[LAK with a full core hole on r2SCAN geometries] a-InGaZnO4 at a low density of 5.53 g/cm³, O atom (of a hydroxyl; neighbours Zn at 2.03 Å (which has 4 O), Zn at 2.05 Å (4 O), In at 2.47 Å (6 O); H at 0.968 Å; 0.97 Å from the defect) at interstitial H (charge +1; as a hydroxyl; nearest metals Zn at 2.5 Å, Zn at 2.5 Å, In at 2.8 Å, Zn at 3.4 Å and In at 3.5 Å), 1 eV broadening, energy scale calibrated to ZnO's measured peak (remark: not checked against measurements; a learned potential made the glass): peak cross-section of the O K-edge absorption (1st of 3 peaks) = 1.43 Mb, peak cross-section of the O K-edge absorption (2nd of 3 peaks) = 0.87 Mb, peak cross-section of the O K-edge absorption (3rd of 3 peaks) = 0.44 Mb
[r2SCAN with half a core hole] amorphous phase of In-Ga-Zn-O with 2:3:1 cation stoichiometry, O atom (neighbours Ga at 1.81 Å (which has 4 O), In at 2.11 Å (5 O), In at 2.18 Å (5 O)), defect-free, quenched sample 7, 1 eV broadening, energy scale calibrated to ZnO's measured peak (remark: not checked against measurements; a learned potential made the glass): peak cross-section of the O K-edge absorption (1st of 2 peaks) = 0.99 Mb, peak cross-section of the O K-edge absorption (2nd of 2 peaks) = 0.99 Mb